Crystal	Symmetry	Theory	Reflectance dip wavelength [nm]	Reflectance at the dip [%]
Sr₃Si₄	Immm	r²SCAN	670	25
Ti2WCu	Fm-3m	r²SCAN	480	51
CaAgGa₂Al₂	P-3m1	r²SCAN	420	58
NdRuSi	P4/nmm	r²SCAN	640	40
Ca₂MgPd₃Ga₄	P-4m2	r²SCAN	390	33
Y₃SnB	Pm-3m	r²SCAN	460	39
VRu₃	Pmm2	r²SCAN	690	66
La₂Zn₂Ge₃	Cmcm	r²SCAN	490	50
MnCoZn	P3m1	r²SCAN	520	49
LaMgAuIn	F-43m	r²SCAN	460	49
CaLa₃Si₈	P-4m2	r²SCAN	440	46
La₆ZnIn₅	Cmmm	r²SCAN	650	56